## a-Al2O3 with OH coverage of 7.2 nm⁻², F atom (bonded to Ti; one of 3 alike) of intact adsorbed TiF4, 0.90 nm⁻² coverage
r²SCAN+rVV10 results
remark: one small patch, and a learned potential made the glass; the surface is metastable, as it has a lower form; partly dissociated, with a bond stretched by over 18%; a bond of the surface opens
bond distance R(F–Ti): 1.79 Å
height along the surface normal, measured from the adsorbate-free slab's topmost heavy atom: -0.1 Å

## (111)-oriented CoSi2 with a bare surface ending in the atomic planes Si, Co, Si, F atom (bonded to Ti, and to Si of the surface; one of 2 alike) of intact adsorbed TiF4, 0.91 nm⁻² coverage
r²SCAN+rVV10 results
bond distance R(F–Ti): 2.04 Å
F–Si(surf) bond length: 1.75 Å
height along the surface normal, measured from the adsorbate-free slab's topmost heavy atom: 1.7 Å

## TiN(111), with a full layer of F in the places of the next N, surface F atom (bonded to 3 Ti; level with the surface's top heavy atom; one of 12 alike)
r²SCAN+rVV10 results
remark: an idealized termination
bond distance R(F–Ti): 2.13 Å

## bare C54-TiSi2(001), F atom (bonded to Ti of the surface; one of 3 alike) of reacted ClF3 (split into Cl (on Ti) and 3 × F (on Ti)), coverage 0.64 per nm²
r²SCAN+rVV10 results
remark: the thin slab distorts; the surface is metastable, as it has a lower form; other products may be lower
F–Ti(surf) bond length: 1.79 Å
height along the surface normal, measured from the adsorbate-free slab's topmost heavy atom: 1.9 Å

## bare Rh(111), F atom (bonded to Ti, and to Rh of the surface; one of 3 alike) of intact adsorbed TiF4, coverage 1.01 per nm²
r²SCAN+rVV10 results
bond distance R(F–Ti): 1.92 Å
F–Rh(surf) bond length: 2.19 Å
height along the surface normal, measured from the adsorbate-free slab's topmost heavy atom: 2.2 Å

## α-cristobalite SiO2(101) slab with single (Q3) silanols at a coverage of 4.9 nm⁻², F atom (bonded to Ti; accepting an H bond from O; one of 4 alike) of intact adsorbed TiF4, 0.61 nm⁻² coverage
r²SCAN+rVV10 results
bond distance R(F–Ti): 1.81 Å
accepted H-bond length (H···acceptor, O donor): 1.73 Å
height along the surface normal, measured from the adsorbate-free slab's topmost heavy atom: 0.7 Å